Calculations on the reaction O-H* + Ru(EtCp)2 → O-Ru(EtCp)* + EtCpH (Ru(EtCp)2 = bis(ethylcyclopentadienyl)ruthenium) on aminated monoclinic HfO2(001), with 3.8 bridging NH2 and 3.8 bridging OH per nm² (1.06 nm² cell) with r²SCAN+rVV10 (remark: the slab has a lower form) yield a final-state (FS) bond length of the new Ru–O bond of 2.09 Å.